{"formula": "HfMoN2", "sg": "C2/m", "xc": "PW91", "DOS near EF (about ±0.4 eV) [states/eV per atom]": 0.338}
{"formula": "Na₅In₃O₄", "sg": "No. 25", "xc": "r2SCAN", "remark": "doubtful", "DOS near EF (about ±0.4 eV) [states/eV per atom]": 0.116}
{"formula": "S₂MoO₉", "sg": "No. 65", "xc": "PBEsol", "DOS near EF (about ±0.4 eV) [states/eV per atom]": 0.253}
{"formula": "ZnAu₅Pt₆", "sg": "No. 187", "case": "-1.6% biaxial strain parallel to (101̄0)", "xc": "PBEsol", "DOS near EF (about ±0.4 eV) [states/eV per atom]": 0.541, "total energy per atom referenced to zero strain [meV per atom]": 8.546, "direction-averaged in-plane stress σip (positive for tension) [GPa]": -5.617}
{"formula": "Hf3Ta3C4Ge2", "sg": "P3m1", "xc": "rev-vdW-DF2", "DOS near EF (about ±0.4 eV) [states/eV per atom]": 0.512}
{"formula": "RuCo4Si10", "sg": "C2/m", "case": "at 2 GPa", "xc": "PBE", "DOS near EF (about ±0.4 eV) [states/eV per atom]": 0.333}
{"formula": "IrSr₃LiO₆", "sg": "No. 167", "case": "+1% biaxial strain parallel to (0001)", "xc": "PBEsol", "DOS near EF (about ±0.4 eV) [states/eV per atom]": 0.401, "spin polarization near EF [%]": -48.06, "maximum local spin moment [μB]": 1.072, "total energy per atom referenced to zero strain [meV per atom]": 1.708, "direction-averaged in-plane stress σip (positive for tension) [GPa]": 2.276}
{"formula": "Cd₅Zn₅Sr₂", "sg": "No. 187", "xc": "PBE", "DOS near EF (about ±0.4 eV) [states/eV per atom]": 0.422}
{"formula": "Al₅V", "sg": "No. 167", "xc": "r2SCAN", "DOS near EF (about ±0.4 eV) [states/eV per atom]": 0.352}
{"formula": "B2 MoW", "xc": "revTPSS", "DOS near EF (about ±0.4 eV) [states/eV per atom]": 0.532}
{"formula": "Ga₅Li₁₈Si₃", "sg": "No. 156", "xc": "PBE", "DOS near EF (about ±0.4 eV) [states/eV per atom]": 0.297}
{"formula": "tantalum monocarbide (TaC)", "sg": "No. 156", "case": "P = 6 GPa", "xc": "r2SCAN", "DOS near EF (about ±0.4 eV) [states/eV per atom]": 0.367}
{"formula": "Mo₂Si₅C₇", "sg": "No. 160", "xc": "GFN1-xTB (tight binding)", "DOS near EF (about ±0.4 eV) [states/eV per atom]": 0.291}
{"formula": "VTi₂HfO₈", "sg": "No. 65", "case": "+1.6% biaxial strain parallel to (010)", "xc": "LDA", "remark": "doubtful: the average over energy may be far from the value at the Fermi level itself, and can even change the other way", "DOS near EF (about ±0.4 eV) [states/eV per atom]": 0.295, "spin polarization near EF [%]": 76.58}
{"formula": "NbTaC₂", "sg": "No. 8", "case": "+1% uniaxial deformation along [001], cell otherwise fixed", "xc": "PBE", "DOS near EF (about ±0.4 eV) [states/eV per atom]": 0.336}
{"formula": "Ta₅Ti₃C₄", "sg": "No. 156", "case": "-1.5% uniaxial deformation along [0001], cell otherwise fixed", "xc": "PBEsol", "remark": "doubtful: the average over energy may be far from the value at the Fermi level itself, and can even change the other way", "DOS near EF (about ±0.4 eV) [states/eV per atom]": 0.612}
{"formula": "WTa₇C₆Si₂", "sg": "No. 8", "case": "[001] axis strained uniaxially by -0.8%", "xc": "PBE", "DOS near EF (about ±0.4 eV) [states/eV per atom]": 0.379, "total energy per atom referenced to zero strain [meV per atom]": 0.561, "σ_uniaxial (tensile > 0) [GPa]": -1.778}
{"formula": "MoTaHfC₃", "sg": "No. 15", "case": "[010] axis strained uniaxially by -2%", "xc": "PBE", "DOS near EF (about ±0.4 eV) [states/eV per atom]": 0.390, "total energy per atom referenced to zero strain [meV per atom]": 6.698, "σ_uniaxial (tensile > 0) [GPa]": -9.621}
{"formula": "L12 triiron aluminide", "case": "treated as non-magnetic", "xc": "AM05", "DOS near EF (about ±0.4 eV) [states/eV per atom]": 2.232}
{"formula": "ZrW3Si8", "sg": "Cm", "xc": "PBEsol", "DOS near EF (about ±0.4 eV) [states/eV per atom]": 0.415}
{"formula": "NbZrHf₂O₈", "sg": "No. 111", "xc": "PBE", "remark": "doubtful", "DOS near EF (about ±0.4 eV) [states/eV per atom]": 0.337}
{"formula": "C14 Cr₂Ta", "case": "+1.2% biaxial strain parallel to (112̄0)", "xc": "PBE", "DOS near EF (about ±0.4 eV) [states/eV per atom]": 0.976, "total energy per atom referenced to zero strain [meV per atom]": 4.352, "direction-averaged in-plane stress σip (positive for tension) [GPa]": 4.233}
{"formula": "ReV₃S₈", "sg": "No. 25", "xc": "PBE", "DOS near EF (about ±0.4 eV) [states/eV per atom]": 0.311, "spin polarization near EF [%]": -16.97, "maximum local spin moment [μB]": 0.670}
{"formula": "Ni₂PdZrSi₄", "sg": "No. 6", "xc": "PBE", "DOS near EF (about ±0.4 eV) [states/eV per atom]": 0.422}